DFT results

beta-GaAgO2(100) surface, 5.5 Å thin film by DFT (r2SCAN) => ionisation energy 5.9 eV
Fr2PoCl4Br2 in I4/mmm, No. 139, neutral vacancy on the Br sublattice (VBr), 36 atoms/cell by DFT (r2SCAN) => total magnetization of the cell 0.998 μB, maximum site-projected spin moment 0.328 μB
CrCo2Zn2 in I4/mmm, neutral H interstitial, 25-atom cell by HISS => density of electronic states g(E) within roughly 0.4 eV on either side of the Fermi level 0.365 states/eV per atom
CuAg(110) surface in P4/mmm, No. 123, 4.1 Å thin film by DFT (PBEsol) => specific surface energy 1.4 J m⁻²
CrMn3Te8 in R-3m, sheet, 1 layer by hybrid DFT (HSE06) (remark: doubtful: it includes the strain energy of another functional's geometry) => E_form -0.3 eV per atom
ordered In1.5Ga1.5N2As in Cm, No. 8, neutral antisite Ga on the In sublattice (GaIn) (next to 1 N), 36 atoms/cell by DFT (r2SCAN) => displacement d_max of the most displaced host atom 0.183 angstrom
CoTiGe in P31m, No. 157, Mo at the Ge position (MoGe) (next to 3 Co and 6 Ti), sublattice concentration 1/9 by DFT (r2SCAN) => lattice parameter a 6.140 angstrom, c 3.759 angstrom, average of the 9 shortest interatomic distances from the doping site 2.582 angstrom
Ru3Co3TiTa in Pm, No. 6 by r²SCAN+rVV10 => density of electronic states g(E) within roughly 0.4 eV on either side of the Fermi level 1.151 states/eV per atom
Pb4CaS5 in I4/m, No. 87, neutral native Pb interstitial (Pb_i), 30 atoms/cell by r²SCAN0 => calculated largest E_g near the Fermi energy 1.417 eV, calculated HOMO-LUMO energy gap ΔE_HL 1.417 eV
MoTi3(110) surface in Imma, No. 74, 4.5 Å thin film by DFT (r2SCAN) => work function φ 4.4 eV
Cu4PdNb in F-43m, No. 216, Mn at the Nb position (MnNb), sublattice concentration 1/4 by hybrid DFT (HSE06) => density of electronic states g(E) within roughly 0.4 eV on either side of the Fermi level 0.355 states/eV per atom, spin polarization near the Fermi level -0.73 %, total magnetization of the cell 4.228 μB, maximum site-projected spin moment 4.527 μB
AlAgLa4 in P4/mmm, No. 123 by DFT (PBEsol) => V/N 28 Å³/atom